DFT results

## rock-salt InAs (Fm-3m), substitutional rhenium impurity at the indium site (ReIn), substituted fraction x = 1/16
HSE06 results
remark: doubtful: it includes the strain energy of another functional's geometry
substitution energy: 1.00 eV

## WGe2 (I4/mmm), Ag substituting for Ge, 1 in 18
PBEsol results
substitution energy: 1.53 eV

## WC-type RuB, substitutional antimony impurity at the ruthenium site (SbRu), substituted fraction x = 1/18
optB88-vdW results
remark: doubtful: it includes the strain energy of another functional's geometry
substitution energy: 5.00 eV

## L12 NbRu3 (Pm-3m), Sc substituting for Nb, 1 in 8
r²SCAN+rVV10 results
remark: doubtful
substitution energy: 0.46 eV

## Zr3AlN (zirconium aluminum nitride) (Cmcm), substitutional tantalum impurity at the zirconium site (TaZr) (14-fold site), substituted fraction x = 1/18
optPBE-vdW results
substitution energy: 0.77 eV

## In5P2As2Sb (Cm), substitutional magnesium impurity at the indium site (MgIn) (next to 2 As and 2 P), substituted fraction x = 1/15
r²SCAN+SOC results
remark: doubtful: it includes the strain energy of another functional's geometry
substitution energy: -0.17 eV

## IrRh7 intermetallic (Fm-3m), substitutional nickel impurity at the iridium site (NiIr), substituted fraction x = 1/4
MACE-MPA-0 (machine-learned potential) results
substitution energy: 0.10 eV

## ordered Sn0.0625Ge0.375Si0.5625 (Pm), substitutional gallium impurity at the silicon site (GaSi) (site 1 of 9), substituted fraction x = 1/18
r²SCAN+SOC results
substitution energy: 0.14 eV

## CrPd6Zn intermetallic (Pmmm), substitutional nickel impurity at the zinc site (NiZn), substituted fraction x = 1/4
r2SCAN results
remark: doubtful
substitution energy: 1.47 eV

## MgIr2Sn2 intermetallic (P2/c), substitutional aluminum impurity at the tin site (AlSn) (4-fold site), substituted fraction x = 1/12
PBEsol results
substitution energy: -0.55 eV

## Ta4TiC5 (tantalum titanium carbide) (R-3m), substitutional hafnium impurity at the tantalum site (HfTa) (site 2 of 2), substituted fraction x = 1/16
HSE06 results
substitution energy: -0.76 eV

## ScPdAg intermetallic (I4mm), substitutional cobalt impurity at the palladium site (CoPd), substituted fraction x = 1/9
MACE-MPA-0 (machine-learned potential) results
substitution energy: 1.80 eV

## VRh3 (Pm-3m), Bi substituting for Rh, 1 in 24
r2SCAN results
substitution energy: 1.65 eV

## BaCu6As2 (barium copper arsenide) (P4/mmm), substitutional phosphorus impurity at the arsenic site (PAs), substituted fraction x = 1/8
SevenNet-l3i5 (machine-learned potential) results
substitution energy: -0.29 eV

## Tl2InTiCl6 (R-3), Pt substituting for Ti, 1 in 4
MACE-MPA-0 (machine-learned potential) results
substitution energy: 4.52 eV

## TiAl3-type Pd3In, substitutional thallium impurity at the indium site (TlIn), substituted fraction x = 1/8
HSE06 results
substitution energy: 0.97 eV

## Cs2Ag2TiS4 (cesium silver titanium sulfide) (P42/mcm), substitutional antimony impurity at the titanium site (SbTi), substituted fraction x = 1/4
HSE06 results
substitution energy: 5.44 eV

## GaAl7P3As5 (Pm), Zn substituting for Al (site 6 of 7), 1 in 14
HSE06 results
remark: doubtful: it includes the strain energy of another functional's geometry
substitution energy: 1.69 eV

## zinc-blende CdS (F-43m), substitutional lutetium impurity at the cadmium site (LuCd), substituted fraction x = 1/16
HSE06 results
remark: doubtful: it includes the strain energy of another functional's geometry
substitution energy: -1.66 eV

## TiTaMoRu intermetallic (F-43m), substitutional tungsten impurity at the molybdenum site (WMo), substituted fraction x = 1/8
rMS-RPBEl results
remark: doubtful: it includes the strain energy of another functional's geometry
substitution energy: 0.38 eV

## ZrPd6Bi (P4/mmm), Sb substituting for Bi, 1 in 4
vdW-DF2 results
remark: doubtful: it includes the strain energy of another functional's geometry
substitution energy: -0.29 eV

## Hf3Zr4CN6 (P1), substitutional boron impurity at the nitrogen site (BN) (site 1 of 6), substituted fraction x = 1/12
SevenNet-l3i5 (machine-learned potential) results
substitution energy: 1.94 eV

## Y4ZnSe3 (yttrium zinc selenide) (I4/mmm), substitutional phosphorus impurity at the selenium site (PSe) (site 1 of 2), substituted fraction x = 1/12
MACE-MPA-0 (machine-learned potential) results
substitution energy: 0.38 eV

## BaMg5Al2 intermetallic (Immm), substitutional zinc impurity at the aluminum site (ZnAl), substituted fraction x = 1/16
HSE06 results
substitution energy: 0.00 eV